Simulation summary

[WC] Nb2MoCu in P4/mmm, neutral Cu-on-Nb antisite, 32-atom cell, from the pure elements (remark: doubtful: it includes the strain energy of another functional's geometry): formation energy = 1.08 eV